First-principles data

TiWRu3Co3 (P-4m2) by HSEsol => density of states within about 0.4 eV of the Fermi level 0.653 states/eV per atom
Tl2ZrBr6 (C2/m) by DFT-r2SCAN => volume 33 Å³/atom
BiKSSe (R3m, no. 160) by WC => electron effective mass 0.20 m_e
Sc3AgIn2 (P-3m1), (10-10) surface, 12.8 Å film by BEEF-vdW => work function 3.8 eV
FeIn7Pt4 (Fd-3m, no. 227), dopants far apart by DFT-HSE06 (remark: doubtful: it includes the strain energy of another functional's geometry) => interaction energy of the pair (negative for attraction) -0.194 eV
SnLaO (P4/nmm, no. 129), (100) facet, t_film = 10.1 Å by HSEsol (remark: doubtful) => work function 2.9 eV
Al5PAsSb3 (Imm2, no. 44) by HSE12 => calculated smallest direct gap 1.785 eV
rock-salt ScSe (Fm-3m), Co substituting for Sc, 1 in 16 by PET-OMat-S (machine-learned potential) => substitution energy 1.4 eV
BaSr2Ag6 (P6/mmm), (10-10) surface, 7.1 Å film by DFT-r2SCAN => mean distance to the nearest neighbour 2.963 Å, distance between the film's outermost nuclei 4.819 Å, shortest distance between two atoms 2.736 Å
CuNi4Pt5 (P4/mmm, no. 123), (110) facet, t_film = 3.8 Å by DFT (LDA) => work function 5.5 eV
HMnOCl (Cmc21, no. 36), Fe-on-Mn substitution, 1 of 8 replaced by DFT-PBEsol => net spin moment of the cell 1 μB, largest spin moment on one atom 4.219 μB
HfGe2 (C2/c), Ga substituting for Ge (6-fold site), 1 in 20 by DFT-r2SCAN => density of states within about 0.4 eV of the Fermi level 0.233 states/eV per atom